{"compound": "MoAl4", "space_group": "Cm", "method": "r2SCAN meta-GGA", "Mo 4d PDOS per atom integrated over occupied states": 5.8, "occupied Mo 4d band center relative to the Fermi level [eV]": -1.92, "Al 3p PDOS per atom integrated over occupied states": 2.0, "occupied Al 3p band center relative to the Fermi level [eV]": -3.66}
{"compound": "VCoGa2", "space_group": "P4/mmm", "method": "r2SCAN meta-GGA", "V 3d PDOS per atom integrated over occupied states": 4.0, "occupied V 3d band center relative to the Fermi level [eV]": -1.78, "Co 3d PDOS per atom integrated over occupied states": 8.0, "occupied Co 3d band center relative to the Fermi level [eV]": -1.88, "Ga 4s PDOS per atom integrated over occupied states": 1.0, "occupied Ga 4s band center relative to the Fermi level [eV]": -7.68}
{"compound": "K2AgSbS4", "space_group": "Pnn2", "method": "r2SCAN+rVV10", "Sb 5p PDOS per atom integrated over occupied states": 2.5, "S 3p PDOS per atom integrated over occupied states": 4.9, "occupied S 3p band center relative to the valence band maximum [eV]": -2.53}
{"compound": "La3ZnAlS7", "space_group": "P63", "method": "r2SCAN meta-GGA", "La 5d PDOS per atom integrated over occupied states": 1.7, "La 4f PDOS per atom integrated over occupied states": 0.2, "occupied La 4f band center relative to the valence band maximum [eV]": -1.29, "Zn 3d PDOS per atom integrated over occupied states": 10, "occupied Zn 3d band center relative to the valence band maximum [eV]": -6.61, "Al 3p PDOS per atom integrated over occupied states": 1.6}
{"compound": "ordered TlSe0.5S0.5", "space_group": "Fmmm", "method": "r2SCAN+rVV10", "Tl 6s PDOS per atom integrated over occupied states": 1.5, "occupied Tl 6s band center relative to the valence band maximum [eV]": -5.47, "Tl 6p PDOS per atom integrated over occupied states": 1.2, "Se 4p PDOS per atom integrated over occupied states": 4.4, "occupied Se 4p band center relative to the valence band maximum [eV]": -2.48, "S 3p PDOS per atom integrated over occupied states": 4.6}
{"compound": "Zr3Rh2Ag", "space_group": "P4/mmm", "method": "r2SCAN meta-GGA", "Zr 4d PDOS per atom integrated over occupied states": 3.0, "occupied Zr 4d band center relative to the Fermi level [eV]": -2.57, "Rh 4d PDOS per atom integrated over occupied states": 8.3, "occupied Rh 4d band center relative to the Fermi level [eV]": -3.26, "Ag 4d PDOS per atom integrated over occupied states": 9.7, "occupied Ag 4d band center relative to the Fermi level [eV]": -5.45}
{"compound": "Yb4Bi3O12", "space_group": "P1", "method": "r2SCAN meta-GGA", "Yb 5d PDOS per atom integrated over occupied states": 1.1, "occupied Yb 5d band center relative to the valence band maximum [eV]": -3.60, "Yb 4f PDOS per atom integrated over occupied states": 13.1, "occupied Yb 4f band center relative to the valence band maximum [eV]": -1.81, "Bi 6s PDOS per atom integrated over occupied states": 1.4, "occupied Bi 6s band center relative to the valence band maximum [eV]": -8.64}
{"compound": "Cs2MgZnAs2", "space_group": "Ibam", "method": "r2SCAN+rVV10", "Cs 5p PDOS per atom integrated over occupied states": 5.9, "occupied Cs 5p band center relative to the valence band maximum [eV]": -9.64, "Zn 3d PDOS per atom integrated over occupied states": 10, "occupied Zn 3d band center relative to the valence band maximum [eV]": -6.67, "As 4s PDOS per atom integrated over occupied states": 1.8, "occupied As 4s band center relative to the valence band maximum [eV]": -9.98}
{"compound": "Sr3BiFe2O9", "space_group": "P-3m1", "method": "r2SCAN+U", "Bi 6s PDOS per atom integrated over occupied states": 0.9, "occupied Bi 6s band center relative to the Fermi level [eV]": -9.92, "Bi 6p PDOS per atom integrated over occupied states": 1.1, "occupied Bi 6p band center relative to the Fermi level [eV]": -5.24, "Fe 3d PDOS per atom integrated over occupied states": 5.6, "occupied Fe 3d band center relative to the Fermi level [eV]": -6.32}
{"compound": "LaCu2Sn2", "space_group": "P4/nmm", "method": "r2SCAN meta-GGA", "Sn 5s PDOS per atom integrated over occupied states": 1.4, "occupied Sn 5s band center relative to the Fermi level [eV]": -7.59, "Sn 5p PDOS per atom integrated over occupied states": 3.0, "occupied Sn 5p band center relative to the Fermi level [eV]": -2.85}
{"compound": "TiCuIn2", "space_group": "P4/mmm", "method": "r2SCAN meta-GGA", "Ti 3d PDOS per atom integrated over occupied states": 3.0, "occupied Ti 3d band center relative to the Fermi level [eV]": -1.36, "Cu 3d PDOS per atom integrated over occupied states": 9.7, "occupied Cu 3d band center relative to the Fermi level [eV]": -2.97, "In 5s PDOS per atom integrated over occupied states": 1.1, "occupied In 5s band center relative to the Fermi level [eV]": -6.12}
{"compound": "Ba2CuZnCr2F14", "space_group": "C2/c", "method": "r2SCAN+U", "Cr 3d PDOS per atom integrated over occupied states": 3.9, "occupied Cr 3d band center relative to the valence band maximum [eV]": -2.03, "F 2p PDOS per atom integrated over occupied states": 5.7, "occupied F 2p band center relative to the valence band maximum [eV]": -3.61}
{"compound": "BaYCuCoO5", "space_group": "P4mm", "method": "r2SCAN+U", "Co 3d PDOS per atom integrated over occupied states": 6.9, "occupied Co 3d band center relative to the valence band maximum [eV]": -4.59, "O 2p PDOS per atom integrated over occupied states": 5.1, "occupied O 2p band center relative to the valence band maximum [eV]": -2.69}
{"compound": "RbCuSbCl5", "space_group": "C2/c", "method": "r2SCAN+rVV10", "Sb 5p PDOS per atom integrated over occupied states": 2.0, "Cl 3p PDOS per atom integrated over occupied states": 5.5, "occupied Cl 3p band center relative to the valence band maximum [eV]": -3.80}
{"compound": "AgAu3In", "space_group": "P2_1/m", "method": "r2SCAN meta-GGA", "Ag 4d PDOS per atom integrated over occupied states": 9.8, "occupied Ag 4d band center relative to the Fermi level [eV]": -4.78, "Au 5d PDOS per atom integrated over occupied states": 9.7, "occupied Au 5d band center relative to the Fermi level [eV]": -4.58, "In 5s PDOS per atom integrated over occupied states": 1.3, "occupied In 5s band center relative to the Fermi level [eV]": -6.20}
{"compound": "TiCoRhSn", "space_group": "F-43m", "method": "r2SCAN meta-GGA", "Ti 3d PDOS per atom integrated over occupied states": 2.9, "occupied Ti 3d band center relative to the Fermi level [eV]": -2.44, "Co 3d PDOS per atom integrated over occupied states": 7.8, "occupied Co 3d band center relative to the Fermi level [eV]": -2.54, "Rh 4d PDOS per atom integrated over occupied states": 8.4, "occupied Rh 4d band center relative to the Fermi level [eV]": -3.35}
{"compound": "Ag7Te3Se", "space_group": "Cm", "method": "r2SCAN+rVV10", "Ag 4d PDOS per atom integrated over occupied states": 9.9, "occupied Ag 4d band center relative to the Fermi level [eV]": -4.12, "Te 5s PDOS per atom integrated over occupied states": 1.9, "occupied Te 5s band center relative to the Fermi level [eV]": -11.39, "Te 5p PDOS per atom integrated over occupied states": 4.7, "occupied Te 5p band center relative to the Fermi level [eV]": -2.82}
{"compound": "ZnV2Te4", "space_group": "I4_1/amd", "method": "r2SCAN+rVV10", "Zn 3d PDOS per atom integrated over occupied states": 10, "occupied Zn 3d band center relative to the Fermi level [eV]": -7.44, "V 3d PDOS per atom integrated over occupied states": 3.8, "occupied V 3d band center relative to the Fermi level [eV]": -1.53, "Te 5s PDOS per atom integrated over occupied states": 1.8, "occupied Te 5s band center relative to the Fermi level [eV]": -11.32}
{"compound": "Ba2CrF6", "space_group": "Cmce", "method": "r2SCAN+U", "Ba 5p PDOS per atom integrated over occupied states": 5.9, "occupied Ba 5p band center relative to the valence band maximum [eV]": -12.93, "Cr 3d PDOS per atom integrated over occupied states": 4.3, "occupied Cr 3d band center relative to the valence band maximum [eV]": -1.83, "F 2p PDOS per atom integrated over occupied states": 5.7, "occupied F 2p band center relative to the valence band maximum [eV]": -5.68}
{"compound": "Ti4GeBi2", "space_group": "I4/mcm", "method": "r2SCAN meta-GGA", "Ti 3d PDOS per atom integrated over occupied states": 3.0, "occupied Ti 3d band center relative to the Fermi level [eV]": -1.44, "Ge 4s PDOS per atom integrated over occupied states": 1.3, "occupied Ge 4s band center relative to the Fermi level [eV]": -9.60, "Ge 4p PDOS per atom integrated over occupied states": 3.1, "occupied Ge 4p band center relative to the Fermi level [eV]": -3.78}
{"compound": "Zr3Rh2PdZn3", "space_group": "P-62m", "method": "r2SCAN meta-GGA", "Zr 4d PDOS per atom integrated over occupied states": 3.2, "occupied Zr 4d band center relative to the Fermi level [eV]": -2.35, "Rh 4d PDOS per atom integrated over occupied states": 8.4, "occupied Rh 4d band center relative to the Fermi level [eV]": -3.02, "Pd 4d PDOS per atom integrated over occupied states": 9.5, "occupied Pd 4d band center relative to the Fermi level [eV]": -3.51}
{"compound": "GdMo5O8", "space_group": "P2_1/c", "method": "r2SCAN+U", "Gd 5d PDOS per atom integrated over occupied states": 1.1, "occupied Gd 5d band center relative to the valence band maximum [eV]": -4.58, "Gd 4f PDOS per atom integrated over occupied states": 7.1, "occupied Gd 4f band center relative to the valence band maximum [eV]": -4.79, "Mo 4d PDOS per atom integrated over occupied states": 4.3, "occupied Mo 4d band center relative to the valence band maximum [eV]": -3.13}
{"compound": "Rb2SiSeS2", "space_group": "C2/m", "method": "r2SCAN+rVV10", "Rb 4p PDOS per atom integrated over occupied states": 6.0, "occupied Rb 4p band center relative to the valence band maximum [eV]": -10.22, "Si 3p PDOS per atom integrated over occupied states": 2.2, "Se 4p PDOS per atom integrated over occupied states": 4.9, "occupied Se 4p band center relative to the valence band maximum [eV]": -1.09, "S 3p PDOS per atom integrated over occupied states": 4.9}
{"compound": "Sr4CuFe3O12", "space_group": "Im-3m", "method": "r2SCAN+U", "Cu 3d PDOS per atom integrated over occupied states": 9.0, "occupied Cu 3d band center relative to the Fermi level [eV]": -3.98, "Fe 3d PDOS per atom integrated over occupied states": 5.6, "occupied Fe 3d band center relative to the Fermi level [eV]": -5.59, "O 2p PDOS per atom integrated over occupied states": 5.1, "occupied O 2p band center relative to the Fermi level [eV]": -2.27}
{"compound": "K2AgAsI6", "space_group": "R3", "method": "r2SCAN+rVV10", "K 3p PDOS per atom integrated over occupied states": 6.0, "occupied K 3p band center relative to the valence band maximum [eV]": -13.02, "Ag 4d PDOS per atom integrated over occupied states": 9.9, "occupied Ag 4d band center relative to the valence band maximum [eV]": -2.76, "As 4s PDOS per atom integrated over occupied states": 2.0, "occupied As 4s band center relative to the valence band maximum [eV]": -9.97}
{"compound": "ScNi3Ge2", "space_group": "P6_3/mmc", "method": "r2SCAN meta-GGA", "Sc 3d PDOS per atom integrated over occupied states": 1.9, "occupied Sc 3d band center relative to the Fermi level [eV]": -2.29, "Ni 3d PDOS per atom integrated over occupied states": 8.9, "occupied Ni 3d band center relative to the Fermi level [eV]": -2.13, "Ge 4s PDOS per atom integrated over occupied states": 1.5, "occupied Ge 4s band center relative to the Fermi level [eV]": -9.56}
{"compound": "C5H11NO2S", "space_group": "C2/c", "method": "r2SCAN+rVV10", "N 2p PDOS per atom integrated over occupied states": 3.9, "occupied N 2p band center relative to the valence band maximum [eV]": -7.78, "S 3p PDOS per atom integrated over occupied states": 4.0, "occupied S 3p band center relative to the valence band maximum [eV]": -2.28}
{"compound": "ZnGaSn", "space_group": "F-43m", "method": "r2SCAN meta-GGA", "Sn 5s PDOS per atom integrated over occupied states": 1.6, "occupied Sn 5s band center relative to the Fermi level [eV]": -7.16, "Sn 5p PDOS per atom integrated over occupied states": 2.8, "occupied Sn 5p band center relative to the Fermi level [eV]": -3.42}
{"compound": "Na2MnUN4", "space_group": "P2/m", "method": "r2SCAN meta-GGA", "Mn 3d PDOS per atom integrated over occupied states": 5.1, "occupied Mn 3d band center relative to the valence band maximum [eV]": -3.40, "U 6d PDOS per atom integrated over occupied states": 1.9, "occupied U 6d band center relative to the valence band maximum [eV]": -3.79, "U 5f PDOS per atom integrated over occupied states": 2.7, "occupied U 5f band center relative to the valence band maximum [eV]": -1.90}
{"compound": "eta-carbide Ti3NiAl2C", "method": "r2SCAN meta-GGA", "C 2p PDOS per atom integrated over occupied states": 3.4, "occupied C 2p band center relative to the Fermi level [eV]": -3.31}
{"compound": "La3AgIn3", "space_group": "C2/m", "method": "r2SCAN meta-GGA", "La 5d PDOS per atom integrated over occupied states": 2.0, "occupied La 5d band center relative to the Fermi level [eV]": -1.53, "La 4f PDOS per atom integrated over occupied states": 0.1, "occupied La 4f band center relative to the Fermi level [eV]": -0.92, "Ag 4d PDOS per atom integrated over occupied states": 9.7, "occupied Ag 4d band center relative to the Fermi level [eV]": -4.84}
{"compound": "CsNi2F6", "space_group": "Fd-3m", "method": "r2SCAN+U", "Cs 5p PDOS per atom integrated over occupied states": 6.0, "occupied Cs 5p band center relative to the Fermi level [eV]": -5.77, "Ni 3d PDOS per atom integrated over occupied states": 8.0, "occupied Ni 3d band center relative to the Fermi level [eV]": -2.65, "F 2p PDOS per atom integrated over occupied states": 5.7, "occupied F 2p band center relative to the Fermi level [eV]": -3.30}